Calculations on MgLa2SiO6 in I4/m (+2.4% biaxial strain in the (001) plane, other dimensions held) with r2SCAN+D3(BJ)-ATM yield a mean electronic dielectric constant ε∞ of 4.351, a long-wavelength refractive index n∞ averaged over polarisation directions of 2.086 and a double refraction (ne − no) of 0.029.